Calculated properties

[LAK] alpha-PbO2 [Pbcn], Ge substituting for Pb, 1 in 8 (remark: doubtful: it includes the strain energy of another functional's geometry): energy of substitution = -1.55 eV
[PBEsol] BaPd2Al5 [Immm], (010) face, film thickness 14.6 Å: DOS near E_F (about ±0.2 eV) = 0.462 states/eV per atom
[PBEsol] HfSnO4 [P-421m], Ga_Sn defect, 1/4 substitution: calculated max. energy gap near E_F = 2.823 eV, calculated E_gap (HOMO-LUMO) = 0.000 eV
[r2SCAN] scheelite-type calcium selenate, neutral V_Se defect, periodic cell with 24 atoms: M_tot per cell = 2 μ_B, maximum site-projected spin moment = 0.494 μ_B
[HSE06] Sn3Ge2Si [Cm], (010) surface, 8.6 Å film, hydrogen-capped: calculated E_gap = 1.67 eV
[HSE06] Hf5Si3 [P63/mcm], Fe_Si defect, 5.56% Fe-doped: DOS near E_F (about ±0.4 eV) = 0.383 states/eV per atom, spin polarisation of the electronic states near the Fermi level = -0.50 %, M_tot per cell = 2.462 μ_B, maximum site-projected spin moment = 2.937 μ_B
[r2SCAN] CaNb3O6 [Immm], vanadium atom occupying a niobium lattice site (6-fold site), 1/12 substitution: maximum site-projected spin moment = 1.901 μ_B
[rVV10] Ag2CuSiS4 [I-4], Sb_Si defect, 1/4 substitution: DOS near E_F (about ±0.4 eV) = 0.543 states/eV per atom